Computed values

PBEsol+D3 run on In2GaAlO6 in P-6m2 finished: calculated band-gap energy = 1.70 eV